InAl2As2P (No. 156) | PBEsol | incompressibility 70 GPa
SrBiO2Br (No. 63) | r²SCAN+SOC | incompressibility 43 GPa